Q: What does DFT-HSE06 give for IrMoTa2 (P4/mmm, no. 123) (constrained to the Ta2MoCo lattice)?
A: The density of electronic states g(E) within roughly 0.2 eV on either side of the Fermi level is 0.472 states/eV per atom and the average band velocity magnitude at EF is 5.583 10⁵ m/s.

Task: estimate the LDA (VWN) result for AsCZr2 (P63/mmc, no. 194) (constrained to the Ti2CAs lattice).
Answer: density of electronic states g(E) within roughly 0.2 eV on either side of the Fermi level 0.514 states/eV per atom

Task: estimate the MS-PBEl result for CuHfNb (P4/nmm, no. 129) (constrained to the HfMoCu lattice).
Answer: density of electronic states g(E) within roughly 0.2 eV on either side of the Fermi level 0.747 states/eV per atom

Task: estimate the DFT-r2SCAN result for Ta3Cr (P4/mmm) (+2% biaxial strain in the (100) plane, other dimensions held).
Answer: density of electronic states g(E) within roughly 0.2 eV on either side of the Fermi level 1.232 states/eV per atom, average band velocity magnitude at EF 4.108 10⁵ m/s, strain energy 17.26 meV atom⁻¹ and ⟨σ∥⟩ (tension positive) 8.209 GPa

Task: estimate the MS2 result for SiTa (I41/amd, no. 141) (constrained to the TaAl lattice).
Answer: density of electronic states g(E) within roughly 0.2 eV on either side of the Fermi level 0.755 states/eV per atom and average band velocity magnitude at EF 4.358 10⁵ m/s

Task: estimate the BLYP result for LaN4Sc3 (P4/mmm, no. 123) (constrained to the YSc3N4 lattice).
Answer: density of electronic states g(E) within roughly 0.2 eV on either side of the Fermi level 0.149 states/eV per atom

Task: estimate the LDA (VWN) result for CrFe2Ni (P4/mmm, no. 123) (P = 2.5 GPa) (remark: doubtful: the run may have ended in a false, metastable or unconverged electronic or spin state).
Answer: density of electronic states g(E) within roughly 0.2 eV on either side of the Fermi level 1.507 states/eV per atom, average band velocity magnitude at EF 2.002 10⁵ m/s and largest local spin magnetic moment μ_spin 0.000 μB

Task: estimate the optB86b-vdW result for AgAl2NiRu (I4mm, no. 107) (+1.5% biaxial strain parallel to (001)).
Answer: density of electronic states g(E) within roughly 0.2 eV on either side of the Fermi level 0.417 states/eV per atom, strain energy 4.230 meV atom⁻¹ and ⟨σ∥⟩ (tension positive) 3.338 GPa

Q: What does optB86b-vdW give for Ag2BC2 (I4/mmm, no. 139)?
A: The density of electronic states g(E) within roughly 0.2 eV on either side of the Fermi level is 0.370 states/eV per atom.

Q: What does BEEF-vdW give for La3Sn (I4/mmm, no. 139)?
A: The density of electronic states g(E) within roughly 0.2 eV on either side of the Fermi level is 1.416 states/eV per atom and the average band velocity magnitude at EF is 3.275 10⁵ m/s.

Task: estimate the DFT-r2SCAN result for Al3Au2 (P-3m1, no. 164) (constrained to the Pt2Al3 lattice).
Answer: density of electronic states g(E) within roughly 0.2 eV on either side of the Fermi level 0.217 states/eV per atom, orientationally averaged unscreened plasma frequency 6.381 eV, ħω_p,ab 6.747 eV, Drude plasma energy ħω_p along the c axis 5.579 eV, directionally averaged resistivity–mean free path product 13.46 10⁻¹⁶ Ω m² and basal-plane ρλ 12.10 10⁻¹⁶ Ω m²

Q: What does AM05 give for CoNb2Ni3 (R-3m, no. 166)?
A: The density of electronic states g(E) within roughly 0.2 eV on either side of the Fermi level is 1.563 states/eV per atom.

Q: What does WC give for Co2GeLaP (I4mm, no. 107)?
A: The density of electronic states g(E) within roughly 0.2 eV on either side of the Fermi level is 0.621 states/eV per atom, the spin polarization near the Fermi level is 12.65 % and the largest local spin magnetic moment μ_spin is 0.684 μB.

Task: estimate the r²SCAN+rVV10 result for B2 nickel monoaluminide (sheared by +2.25% between the [001] and [110] axes).
Answer: density of electronic states g(E) within roughly 0.2 eV on either side of the Fermi level 0.400 states/eV per atom, average band velocity magnitude at EF 7.198 10⁵ m/s, strain energy 2.682 meV atom⁻¹ and shearing stress (τ) 3.256 GPa

Q: What does DFT-PBEsol give for FeGa2Te4 (P-42m, no. 111) (-3.6% [001] uniaxial strain) (remark: not the ground state)?
A: The density of electronic states g(E) within roughly 0.2 eV on either side of the Fermi level is 0.471 states/eV per atom, the spin polarization near the Fermi level is -60.43 %, the largest local spin magnetic moment μ_spin is 3.044 μB, the strain energy is 3.976 meV atom⁻¹ and the applied uniaxial stress (σ > 0 for tension) is -1.132 GPa.

Task: estimate the DFT-r2SCAN result for Al3W (Pm-3m, no. 221) (constrained to the TiAl3 lattice).
Answer: density of electronic states g(E) within roughly 0.2 eV on either side of the Fermi level 0.737 states/eV per atom and average band velocity magnitude at EF 4.239 10⁵ m/s

Task: estimate the r²SCAN-L result for titanium arsenide (P63/mmc, no. 194) (P = 5 GPa).
Answer: density of electronic states g(E) within roughly 0.2 eV on either side of the Fermi level 0.470 states/eV per atom

Task: estimate the DFT (LDA) result for Cu3Ti (Pmmn, no. 59).
Answer: density of electronic states g(E) within roughly 0.2 eV on either side of the Fermi level 0.656 states/eV per atom

Task: estimate the DFT (LDA) result for LaCoNiP2 (I-4m2) (+2% biaxial strain in the (001) plane, other dimensions held).
Answer: density of electronic states g(E) within roughly 0.2 eV on either side of the Fermi level 1.057 states/eV per atom, spin polarization near the Fermi level -14.59 % and largest local spin magnetic moment μ_spin 0.374 μB

Q: What does BLYP give for C2MoTi (R3m, no. 160)?
A: The density of electronic states g(E) within roughly 0.2 eV on either side of the Fermi level is 0.060 states/eV per atom.

Task: estimate the DFT-PBEsol result for hexagonal Pd2Ge (P-62m).
Answer: density of electronic states g(E) within roughly 0.2 eV on either side of the Fermi level 0.218 states/eV per atom

Q: What does DFT-r2SCAN give for hcp ruthenium metal (under uniaxial strain of +3% in the [11-20] direction, other dimensions fixed)?
A: The density of electronic states g(E) within roughly 0.2 eV on either side of the Fermi level is 0.806 states/eV per atom, the average band velocity magnitude at EF is 6.505 10⁵ m/s, the strain energy is 21.07 meV atom⁻¹ and the applied uniaxial stress (σ > 0 for tension) is 15.91 GPa.

Q: What does DFT (LDA) give for AgNb2 (I4/mcm, no. 140) (constrained to the Nb2Pd lattice) (remark: doubtful: the average over energy may be far from the value at the Fermi level itself, and can even change the other way)?
A: The density of electronic states g(E) within roughly 0.2 eV on either side of the Fermi level is 1.119 states/eV per atom.

Task: estimate the DFT-r2SCAN result for AlCuNiZr (P-6m2, no. 187).
Answer: density of electronic states g(E) within roughly 0.2 eV on either side of the Fermi level 0.573 states/eV per atom and energy per atom referenced to the F-43m structure 3.78 meV atom⁻¹